Computed values

Formula, Space group, System, Method, Remark, Result
CH₂C(C)O* → CHC(C)O* + H* on Al/Ru-terminated RuAl(110), -, -, harmonic transition-state theory on r2SCAN+rVV10//rev-vdW-DF2, the same calculation in rev-vdW-DF2 missed its lab check on barriers; the slab's lower magnetic state isn't used, "log10(kf/s⁻¹) at 200 °C 2.8; log10(kf/s⁻¹) at 300 °C 4.6; log10(kf/s⁻¹) at 400 °C 5.8; log10 of the reverse rate constant in s⁻¹ at 300 °C, per site at unit coverages 4.9"
Ta, Im-3m, "randomly placed Ru atoms on Ta sites, 12.0 per 100 lattice sites", r2SCAN on PBEsol geometries, -, DOS at EF 0.88 states/(eV atom)
"Cl-substituted rutile GeO₂ (P42/mnm) ([Cl] = 7.5×10²⁰ cm⁻³, 1.04% of O sites)", -, "periodically repeated neutral dopants, lattice constants fixed at the undoped r2SCAN values", r2SCAN meta-GGA, not checked against measurements, mean linear eigenstrain of the cell 0.483 %; c-axis lattice strain upon cell relaxation 0.411 %; basal-plane strain upon cell relaxation 0.518 %; dopant-induced linear strain normalized to dopant density 6.47 Å³; calculated shift in band-gap energy when only the dopants' lattice strain is included -0.193 eV
single Cl-for-O substitution in amorphous-phase In₂O₃, -, -, HSE06 (relaxed in HSE06), a learned potential made the glass; not checked against measurements; a lower hop is often missed; one hop doesn't show how mobile it is, "standard deviation across sites of the lowest single-hop activation energy of Cl, charge +1 0.33 eV"
"Mg,Ta-codoped polar orthorhombic ZrO₂ (Pca2₁) with 3.12% Mg and 6.25% Ta on the cation sites", -, "zero stress, single Zr₂₉Ta₂MgO₆₄ SQS, homogeneous polarization switching via the tetragonal phase", r2SCAN meta-GGA, the same calculation in r2SCAN+rVV10 missed its lab check; real films switch at far lower fields, "ideal coercive field from the steepest point of the switching energy profile, forward 8.7 MV/cm; intrinsic coercive field from max. dE/dP along the path, backward switching 9.7 MV/cm"
OH-terminated α-cristobalite SiO₂(101) bearing 4.9 single Si–OH groups per square nanometer, -, "O atom (in C4H13N2O3Si; bonded to O and C) of the adsorbed product of the step O-SiH(NMe2)2* + O3 → O-SiH(NMe2)(NMeCH2-OOOH)* (earlier: SiH(NMe2)3 binds at O-H and loses NMe2 as HNMe2), adsorbate coverage of 0.61 per nm²", r2SCAN ΔSCF on r2SCAN+rVV10 geometries, "its lab check passed, but had no case like this; the product may have lower forms; less sure, as electrons probably drifted into a level that the hole pulls down", "O 1s binding energy (referenced to the vacuum level of the adsorbate-free surface, calibrated to one measured line) 538.90 eV; O 1s core-level shift with respect to the substrate line 0.93 eV; O 1s XPS shift due to final-state effects, measured from the substrate's own peak -0.58 eV"
short-circuited TiN(111)/HfO₂(001)/TiN(111) capacitor with a polar Pca2_1 film and Ti-terminated electrodes, -, "8 cation planes thick, rock-salt TiN strained to fit the film, abrupt single-domain model, polarization counted from cubic fluorite, with 1/2 O removed for each outermost cation at its top interface, polarized away from the top interface", RPBE on r2SCAN+rVV10 geometries, not checked against measurements, "E⊥ in the film (normal to the film plane, negative if opposing P) 0.3 MV/cm"
monoclinic HfO₂ (1̄11) surface after fluorination (18.3 × 10¹⁴ F atoms/cm²), -, "surface F atom (bonded to Hf, and to Al of the adsorbate; 0.1 Å above the adsorbate-free surface's top heavy atom; one of 2 alike) beside reacted AlHMe2 (split into CH3Al (on F) and CH4 (with no bond to the surface)), adsorbate coverage of 0.76 per nm²", PBEsol ΔSCF on r2SCAN+rVV10 geometries, "its lab check passed, but had no case like this; the surface is metastable, as it has a lower form; other products may be lower", "F 1s binding energy (referenced to the vacuum level of the adsorbate-free surface, calibrated to one measured line) 693.67 eV"